According to DFT (PBEsol), WNi2Al [Fm-3m] (at 12 GPa) has a volume per atom of 11.9 Å^3/atom.